DFT results

Within HSE06 + one-dimensional multiphonon theory, Li on Zn's site next to a vacancy of In in InGaZnO4 (P2/m) (with its cations ordered, on the In site with 6 O neighbours at a mean 2.19 Å, net spin 3 μB at charge +1 and 2 μB at charge 0) (remark: the same atoms are lower as another defect; from an extrapolated curve; such values missed their lab check badly, and real capture can be far faster) is found to have a direct multiphonon capture cross-section at 300 K (hole capture at charge 0) of 1.1e-15 cm², a direct multiphonon capture cross-section at 150 K (hole capture at charge 0) of 5.7e-16 cm², a direct multiphonon capture cross-section at 450 K (hole capture at charge 0) of 1.6e-15 cm², a direct multiphonon capture coefficient at 300 K (hole capture at charge 0) of 9.3e-09 cm³/s and an activation energy of the capture cross-section near 300 K (hole capture at charge 0) of 0.03 eV.